Relaxed structures from a DFT study of Bi on As's site at the As core of the Frank partial of vacancy type in GaAs (F-43m)

They can include metastable forms and reference structures, such as a clean host or a free molecule. Learned potentials proposed many of the starting structures, and made any amorphous part.

The defect in the dipole's cell (As307BiGa308, charge -2), relaxed in r2SCAN:
616
Lattice="21.3215 -21.2769 -1.8854 20.0624 21.2769 1.9412 0 0 16.0337" pbc="T T T"
Ga 10.261 -3.654 -0.052
As 23.98 -11.878 0.05
Ga 26.301 -11.039 0.032
As 26.299 -8.578 0.033
Ga 28.545 -7.6 0.012
As 33.074 -7.43 0.04
Ga 7.857 -6.655 0.043
As 28.518 -5.193 0.023
Ga 24.011 -4.541 0.04
As 7.895 -4.195 0.036
Ga 30.564 -3.865 0.035
Ga 3.357 -2.965 0.027
As 24.09 -2.106 0.038
Ga 29.538 -1.691 0.043
Ga 26.356 -1.227 0.023
Ga 12.674 -0.742 0.011
As 3.5 -0.48 0.04
As 37.713 -0.349 0.047
As 19.109 -18.342 0.088
Ga 21.498 -17.582 0.091
As 21.591 -15.119 0.07
Ga 23.953 -14.345 0.061
Ga 16.952 -14.104 0.074
As 17.008 -11.64 0.067
Ga 19.355 -10.95 0.062
Ga 12.432 -10.411 0.073
As 19.384 -8.5 0.059
As 12.448 -7.96 0.081
Ga 21.707 -7.756 0.051
Ga 14.815 -7.396 0.055
Ga 35.276 -6.244 0.057
As 21.711 -5.31 0.051
As 14.844 -4.966 0.056
Ga 17.186 -4.327 0.061
As 35.285 -3.722 0.052
Ga 37.642 -2.845 0.056
As 17.233 -1.907 0.086
Ga 19.547 -1.171 0.065
Bi 12.397 1.834 0.758
Ga 9.479 7.603 1.843
As 7.379 6.182 1.943
As 14.084 7.658 1.929
As 9.539 10.06 1.892
Ga 11.688 11.361 1.925
Ga 27.473 -14.293 2.036
As 27.488 -11.785 2.042
Ga 29.687 -10.594 2.026
As 29.766 -8.137 2.037
Ga 25.159 -7.763 2.04
As 8.959 -7.584 2.05
Ga 31.892 -6.76 2.047
As 25.156 -5.31 2.041
Ga 27.415 -4.375 2.027
As 31.897 -4.254 2.039
As 4.494 -3.855 2.032
Ga 34.057 -2.919 2.049
As 27.723 -1.944 2.029
Ga 22.983 -1.248 2.046
As 7.147 -0.696 2.043
As 34.073 -0.293 2.04
Ga 4.814 0.299 2.03
Ga 38.955 0.455 2.048
Ga 31.882 0.999 2.031
As 22.986 1.179 2.044
Ga 25.296 1.95 2.033
As 4.979 2.803 2.006
As 32.16 3.48 2.02
Ga 7.393 3.604 2.01
Ga 34.545 4.033 2.022
As 25.299 4.357 2.024
As 18.524 4.526 2.045
Ga 27.645 4.921 2.02
Ga 20.813 5.3 2.029
As 34.656 6.518 2.01
As 27.725 7.354 2.005
As 20.841 7.74 1.998
Ga 30.104 7.856 2.007
Ga 23.154 8.474 2
Ga 16.325 8.588 1.971
As 30.127 10.308 1.997
As 23.184 10.915 1.984
As 16.306 11.033 1.952
Ga 25.523 11.592 1.989
Ga 18.61 11.868 1.968
As 25.556 14.035 1.977
As 18.638 14.325 1.956
Ga 20.978 15.102 1.967
As 21.048 17.561 1.957
As 22.683 -18.412 2.098
Ga 17.943 -17.491 2.091
As 25.129 -15.157 2.067
As 18.07 -15.012 2.078
Ga 20.433 -14.28 2.075
As 20.488 -11.815 2.065
As 13.551 -11.341 2.067
Ga 22.827 -11.048 2.055
Ga 15.904 -10.722 2.07
As 22.849 -8.588 2.052
As 15.927 -8.274 2.069
Ga 18.272 -7.623 2.063
Ga 11.308 -6.975 2.056
As 18.294 -5.186 2.065
As 11.324 -4.5 2.054
Ga 20.607 -4.454 2.056
Ga 13.732 -4.112 2.064
Ga 6.88 -3.191 2.054
As 20.678 -2.017 2.058
As 13.687 -1.717 2.075
Ga 16.061 -1.065 2.074
As 16.23 1.329 2.101
Ga 18.501 2.094 2.065
Ga 13.96 5.254 2.125
As 11.533 4.755 2.51
As 12.72 1.489 3.543
As 10.858 6.892 3.706
Ga 12.896 8.291 3.918
As 12.896 10.727 3.931
As 15.151 14.26 3.947
As 17.505 17.602 3.949
As 19.968 20.873 3.944
Ga 26.289 -11.039 4.045
As 26.29 -8.576 4.047
As 12.451 -7.948 4.038
Ga 28.519 -7.567 4.033
As 33.079 -7.447 4.047
As 28.503 -5.17 4.04
Ga 24.014 -4.542 4.048
Ga 30.56 -3.863 4.04
As 35.285 -3.725 4.05
Ga 3.352 -2.967 4.027
Ga 29.535 -1.688 4.022
Ga 26.36 -1.235 4.046
As 3.49 -0.484 4.001
Ga 1.159 0.391 3.995
As 30.543 0.504 4.039
Ga 35.365 0.523 4.036
As 26.397 1.148 4.046
Ga 21.856 2.017 4.049
As 8.555 2.604 4.049
As 35.621 3.052 4.031
Ga 3.758 3.64 3.99
As 28.737 4.113 4.043
As 21.91 4.451 4.038
Ga 31.125 4.477 4.037
Ga 24.217 5.189 4.044
Ga 17.409 5.346 4.049
As 31.213 6.933 4.017
Ga 33.577 7.478 4.017
As 24.27 7.617 4.003
As 17.43 7.782 3.995
Ga 26.61 8.269 3.989
Ga 19.725 8.584 4.002
As 26.642 10.7 3.987
As 19.744 11.032 3.979
Ga 29.017 11.239 3.997
Ga 15.133 11.781 3.957
Ga 22.07 11.79 3.986
As 22.115 14.244 3.975
Ga 24.468 14.955 3.983
Ga 17.468 15.133 3.958
Ga 19.873 18.398 3.956
As 19.11 -18.344 4.099
Ga 21.5 -17.586 4.102
As 21.589 -15.122 4.083
Ga 23.95 -14.349 4.074
Ga 16.95 -14.109 4.079
As 23.973 -11.88 4.062
As 17.008 -11.645 4.071
Ga 19.355 -10.952 4.069
Ga 12.439 -10.399 4.055
As 19.385 -8.501 4.065
Ga 21.709 -7.757 4.057
Ga 14.816 -7.38 4.078
Ga 7.864 -6.661 4.059
Ga 35.278 -6.25 4.06
As 21.713 -5.312 4.057
As 14.84 -4.947 4.086
Ga 17.185 -4.323 4.07
As 7.9 -4.201 4.065
Ga 37.641 -2.846 4.063
As 24.092 -2.108 4.051
As 17.234 -1.903 4.057
Ga 19.546 -1.165 4.052
As 37.712 -0.349 4.051
Ga 8.234 0.095 4.146
As 19.558 1.265 4.089
Ga 15.011 2.123 4.054
As 15.145 4.518 4.096
Ga 10.266 -3.671 4.162
Ga 12.682 -0.803 4.162
Ga 11.027 3.125 4.296
As 10.33 -1.262 4.811
Ga 28.615 1.822 4.799
Ga 9.555 7.362 5.798
As 9.6 9.91 5.844
As 7.355 6.147 5.906
Ga 11.687 11.334 5.929
As 27.498 -11.801 6.04
Ga 29.722 -10.649 5.968
As 29.778 -8.169 6.011
Ga 31.895 -6.765 6.043
Ga 27.413 -4.366 6.047
As 31.894 -4.251 6.045
As 4.468 -3.861 6.039
As 27.744 -1.938 6.046
As 34.133 -0.326 6.048
Ga 4.666 0.326 6.025
Ga 31.941 0.876 6.04
Ga 25.222 1.911 6.04
As 4.952 2.812 5.997
As 32.157 3.413 6.029
Ga 7.377 3.596 6.02
Ga 34.529 4.024 6.032
As 25.34 4.34 6.029
Ga 27.67 5.056 6.025
Ga 20.8 5.29 6.044
As 34.654 6.51 6.022
As 27.711 7.452 6.013
As 13.992 7.551 5.958
As 20.853 7.732 6.001
Ga 30.107 7.879 6.014
Ga 16.246 8.527 5.992
Ga 23.164 8.475 6.006
As 30.134 10.328 6.006
As 23.187 10.915 5.991
As 16.283 10.991 5.97
Ga 25.531 11.576 5.997
Ga 18.59 11.847 5.98
As 25.562 14.025 5.989
As 18.627 14.31 5.967
Ga 20.968 15.094 5.975
As 21.04 17.556 5.963
As 22.691 -18.409 6.112
Ga 17.94 -17.49 6.099
As 25.145 -15.154 6.078
As 18.066 -15.011 6.086
Ga 20.428 -14.279 6.083
Ga 27.507 -14.313 6.052
As 20.486 -11.814 6.074
As 13.543 -11.324 6.072
Ga 22.823 -11.045 6.066
Ga 15.904 -10.736 6.075
As 22.848 -8.585 6.062
As 15.93 -8.294 6.07
Ga 25.157 -7.757 6.051
As 8.975 -7.592 6.063
Ga 18.272 -7.629 6.07
Ga 11.359 -7.104 6.07
As 25.156 -5.305 6.052
As 18.292 -5.194 6.07
As 11.411 -4.682 6.074
Ga 20.605 -4.461 6.062
Ga 13.748 -4.035 6.098
Ga 6.836 -3.18 6.054
Ga 34.075 -2.941 6.055
As 20.652 -2.026 6.063
As 13.854 -1.6 6.143
Ga 22.962 -1.259 6.053
Ga 16.193 -1.034 6.083
As 6.915 -0.658 6.078
Ga 38.961 0.452 6.059
As 22.942 1.168 6.051
As 16.063 1.369 6.136
Ga 18.389 2.108 6.083
As 18.501 4.535 6.07
Ga 13.882 5.104 6.092
As 12.076 3.501 6.437
As 10.364 -1.199 7.339
Ga 28.617 1.824 7.272
As 10.688 6.933 7.865
Ga 12.816 8.243 7.947
As 12.876 10.698 7.943
Ga 26.299 -11.038 8.048
As 26.298 -8.577 8.05
Ga 28.542 -7.598 8.029
As 28.516 -5.191 8.04
As 7.912 -4.18 8.048
Ga 10.278 -3.626 7.972
Ga 3.355 -2.964 8.044
Ga 26.358 -1.226 8.038
Ga 8.299 0.214 7.971
Ga 1.16 0.394 8.032
As 30.542 0.504 8.039
As 26.4 1.155 8.033
As 8.596 2.833 8.038
As 35.621 3.05 8.036
Ga 3.773 3.642 8.003
As 28.736 4.119 8.012
As 21.919 4.449 8.041
Ga 31.126 4.478 8.017
Ga 24.223 5.187 8.017
As 31.213 6.934 8.016
Ga 33.574 7.49 8.021
As 24.268 7.616 8.015
As 17.445 7.782 7.99
Ga 26.608 8.266 8.034
Ga 19.737 8.582 7.996
As 26.639 10.697 8.012
As 19.749 11.03 7.984
Ga 29.013 11.235 8.012
Ga 15.108 11.778 7.963
Ga 22.072 11.788 7.992
As 22.111 14.241 7.981
As 15.145 14.262 7.956
Ga 24.461 14.949 7.986
Ga 17.463 15.136 7.966
As 17.507 17.606 7.957
Ga 19.878 18.402 7.966
As 19.99 20.878 7.956
As 19.107 -18.342 8.105
Ga 21.495 -17.582 8.108
As 21.589 -15.118 8.087
Ga 23.951 -14.344 8.079
Ga 16.953 -14.106 8.091
As 23.978 -11.877 8.067
As 17.01 -11.643 8.082
Ga 19.355 -10.952 8.078
Ga 12.434 -10.416 8.088
As 19.386 -8.502 8.074
As 12.452 -7.966 8.095
Ga 21.709 -7.757 8.067
Ga 14.82 -7.405 8.072
As 33.072 -7.43 8.055
Ga 7.867 -6.645 8.058
Ga 35.274 -6.245 8.073
As 21.713 -5.311 8.066
As 14.854 -4.978 8.073
Ga 24.012 -4.541 8.056
Ga 17.194 -4.33 8.078
Ga 30.562 -3.865 8.052
As 35.284 -3.722 8.068
Ga 37.64 -2.845 8.073
As 24.093 -2.107 8.053
As 17.241 -1.911 8.1
Ga 29.539 -1.69 8.059
Ga 19.553 -1.174 8.082
Ga 12.689 -0.604 8.091
As 3.492 -0.479 8.056
As 37.711 -0.349 8.064
Ga 35.364 0.521 8.061
As 19.569 1.257 8.055
Ga 21.864 2.015 8.058
As 15.11 4.525 8.121
Ga 17.382 5.35 8.083
Ga 14.949 2.119 8.225
Ga 10.663 4.453 8.163
As 12.591 1.736 8.855
Ga 9.469 7.596 9.838
As 14.085 7.667 9.943
As 9.538 10.054 9.905
Ga 11.685 11.36 9.939
Ga 29.686 -10.596 10.039
Ga 27.415 -4.375 10.045
As 4.498 -3.85 10.047
As 27.723 -1.944 10.047
As 7.145 -0.685 10.045
Ga 4.807 0.302 10.04
Ga 31.881 0.999 10.048
Ga 25.301 1.95 10.05
As 4.969 2.806 10.021
As 32.16 3.479 10.037
Ga 7.379 3.601 10.027
Ga 34.545 4.032 10.039
As 25.301 4.357 10.041
Ga 27.647 4.921 10.037
Ga 20.821 5.302 10.045
As 7.37 6.18 9.958
As 34.656 6.516 10.027
As 27.726 7.353 10.022
As 20.844 7.741 10.013
Ga 30.105 7.854 10.024
Ga 23.157 8.477 10.016
Ga 16.329 8.588 9.985
As 30.129 10.306 10.014
As 23.188 10.919 10.001
As 16.307 11.033 9.968
Ga 25.528 11.598 10.005
Ga 18.61 11.867 9.984
As 25.564 14.043 9.994
As 18.638 14.324 9.973
Ga 20.978 15.101 9.984
As 21.046 17.56 9.974
As 22.68 -18.411 10.114
Ga 17.942 -17.491 10.109
As 25.128 -15.156 10.084
As 18.069 -15.013 10.096
Ga 20.433 -14.28 10.094
Ga 27.472 -14.292 10.054
As 20.488 -11.815 10.083
As 27.486 -11.784 10.057
As 13.552 -11.345 10.082
Ga 22.827 -11.048 10.073
Ga 15.906 -10.729 10.086
As 22.849 -8.588 10.07
As 15.932 -8.283 10.083
As 29.765 -8.138 10.052
Ga 25.159 -7.763 10.058
As 8.961 -7.585 10.065
Ga 18.276 -7.628 10.079
Ga 11.312 -6.985 10.067
Ga 31.891 -6.761 10.063
As 25.156 -5.31 10.059
As 18.3 -5.191 10.081
As 11.33 -4.511 10.062
Ga 20.612 -4.458 10.073
As 31.896 -4.255 10.055
Ga 13.734 -4.123 10.07
Ga 6.886 -3.185 10.061
Ga 34.056 -2.919 10.066
As 20.686 -2.021 10.074
As 13.7 -1.728 10.07
Ga 22.989 -1.249 10.063
Ga 16.073 -1.074 10.09
As 34.072 -0.293 10.057
Ga 38.953 0.455 10.065
As 22.995 1.178 10.059
As 16.247 1.32 10.106
Ga 18.515 2.094 10.076
As 18.534 4.524 10.064
Ga 13.981 5.269 10.142
As 11.559 4.772 10.535
As 12.739 1.486 11.392
As 10.853 6.898 11.705
Ga 12.899 8.295 11.932
As 12.895 10.73 11.945
Ga 28.521 -7.569 12.049
Ga 3.353 -2.967 12.044
Ga 29.535 -1.689 12.038
As 3.49 -0.484 12.016
Ga 1.159 0.392 12.009
Ga 15.025 2.124 12.037
As 35.621 3.052 12.048
Ga 3.753 3.641 12.008
As 31.212 6.932 12.034
Ga 33.577 7.475 12.033
As 24.271 7.618 12.02
As 17.433 7.784 12.01
Ga 26.611 8.269 12.005
Ga 19.729 8.585 12.018
As 26.643 10.701 12.003
As 19.746 11.034 11.995
Ga 29.018 11.238 12.012
Ga 15.133 11.782 11.972
Ga 22.072 11.792 12.002
As 22.119 14.247 11.991
As 15.151 14.261 11.962
Ga 24.472 14.958 11.999
Ga 17.468 15.134 11.974
As 17.504 17.602 11.965
Ga 19.872 18.398 11.972
As 19.965 20.874 11.961
As 19.111 -18.343 12.117
Ga 21.501 -17.587 12.121
As 21.59 -15.122 12.101
Ga 23.952 -14.349 12.093
Ga 16.95 -14.11 12.098
As 23.973 -11.881 12.08
As 17.008 -11.646 12.09
Ga 19.355 -10.953 12.087
Ga 26.29 -11.039 12.063
Ga 12.439 -10.403 12.071
As 26.291 -8.576 12.065
As 19.386 -8.502 12.084
As 12.452 -7.955 12.051
Ga 21.71 -7.758 12.076
Ga 14.818 -7.391 12.089
As 33.079 -7.445 12.063
Ga 7.864 -6.661 12.073
Ga 35.279 -6.249 12.076
As 21.714 -5.313 12.076
As 28.504 -5.171 12.057
As 14.847 -4.96 12.088
Ga 24.014 -4.543 12.066
Ga 17.191 -4.331 12.084
As 7.902 -4.201 12.074
Ga 30.56 -3.864 12.057
As 35.285 -3.724 12.066
Ga 37.641 -2.845 12.08
As 24.093 -2.109 12.07
As 17.244 -1.911 12.071
Ga 19.555 -1.17 12.066
Ga 26.361 -1.235 12.065
Ga 12.679 -0.808 12.12
As 37.712 -0.349 12.069
As 30.543 0.503 12.057
Ga 35.365 0.523 12.053
As 26.398 1.148 12.065
As 19.571 1.261 12.097
Ga 21.866 2.017 12.062
As 8.545 2.595 12.056
As 28.737 4.112 12.061
As 15.156 4.518 12.109
As 21.915 4.452 12.055
Ga 31.125 4.476 12.055
Ga 24.22 5.189 12.06
Ga 17.421 5.348 12.065
Ga 10.271 -3.681 12.157
Ga 8.233 0.084 12.151
Ga 11.017 3.089 12.218
As 10.331 -1.274 12.783
Ga 28.615 1.821 12.818
Ga 9.556 7.361 13.817
As 7.358 6.148 13.921
As 9.602 9.911 13.855
Ga 11.689 11.337 13.945
Ga 29.726 -10.653 13.985
As 29.779 -8.172 14.027
Ga 4.672 0.32 14.038
As 4.954 2.808 14.01
As 32.157 3.413 14.046
Ga 7.377 3.599 14.036
As 25.34 4.339 14.047
Ga 27.67 5.055 14.042
As 34.653 6.509 14.041
As 27.71 7.452 14.029
As 14 7.564 13.972
As 20.855 7.734 14.018
Ga 30.106 7.878 14.031
Ga 16.252 8.537 14.007
Ga 23.166 8.476 14.022
As 30.134 10.327 14.022
As 23.188 10.916 14.008
As 16.286 10.998 13.986
Ga 25.531 11.576 14.013
Ga 18.593 11.851 13.996
As 25.563 14.025 14.005
As 18.629 14.313 13.983
Ga 20.97 15.096 13.99
As 21.041 17.557 13.979
As 22.696 -18.409 14.129
Ga 17.94 -17.49 14.117
As 25.15 -15.156 14.095
As 18.067 -15.011 14.105
Ga 20.429 -14.278 14.101
Ga 27.513 -14.314 14.071
As 20.486 -11.814 14.092
As 27.5 -11.802 14.056
As 13.541 -11.322 14.09
Ga 22.824 -11.046 14.084
Ga 15.902 -10.734 14.093
As 22.848 -8.585 14.08
As 15.928 -8.291 14.089
Ga 25.157 -7.758 14.069
As 8.972 -7.593 14.079
Ga 18.27 -7.629 14.088
Ga 11.357 -7.11 14.082
Ga 31.896 -6.766 14.061
As 25.156 -5.306 14.071
As 18.29 -5.194 14.09
As 11.407 -4.691 14.079
Ga 20.604 -4.461 14.08
Ga 27.414 -4.367 14.065
As 31.895 -4.252 14.063
Ga 13.747 -4.055 14.09
As 4.467 -3.865 14.055
Ga 6.835 -3.189 14.066
Ga 34.076 -2.941 14.072
As 20.652 -2.026 14.082
As 27.745 -1.939 14.065
As 13.863 -1.623 14.096
Ga 22.961 -1.259 14.071
Ga 16.2 -1.041 14.092
As 6.915 -0.674 14.084
As 34.133 -0.327 14.065
Ga 38.964 0.452 14.076
Ga 31.94 0.876 14.057
As 22.94 1.169 14.07
As 16.082 1.363 14.116
Ga 25.221 1.911 14.058
Ga 18.403 2.109 14.082
Ga 34.529 4.024 14.05
As 18.506 4.538 14.087
Ga 13.903 5.12 14.1
Ga 20.804 5.292 14.059
As 12.008 3.61 14.348
As 10.337 -1.251 15.313
Ga 28.616 1.824 15.292
As 10.701 6.984 15.89
Ga 8.296 0.2 15.987
As 8.598 2.836 16.044
Ga 3.781 3.639 16.021
As 28.736 4.12 16.03
Ga 31.126 4.478 16.034
Ga 24.221 5.186 16.035
As 31.212 6.935 16.033
Ga 33.574 7.491 16.038
As 24.266 7.616 16.032
As 17.452 7.801 16.006
Ga 12.834 8.266 15.965
Ga 19.744 8.591 16.014
As 12.884 10.714 15.96
As 26.637 10.695 16.029
As 19.751 11.037 16.001
Ga 29.01 11.234 16.027
Ga 15.114 11.789 15.98
Ga 22.074 11.79 16.009
As 22.11 14.242 15.997
As 15.149 14.27 15.973
Ga 24.459 14.948 16.003
Ga 17.467 15.141 15.983
As 17.51 17.609 15.973
Ga 19.881 18.404 15.983
As 19.994 20.88 15.973
Ga 1.167 0.393 16.05
As 30.542 0.504 16.056
Ga 35.365 0.521 16.078
As 26.398 1.154 16.052
As 19.558 1.26 16.073
Ga 21.856 2.015 16.075
As 35.621 3.05 16.053
As 21.916 4.449 16.06
Ga 10.577 4.52 16.126
As 15.123 4.546 16.132
Ga 17.389 5.374 16.093
Ga 26.607 8.264 16.05
Ga 15.02 2.139 16.199
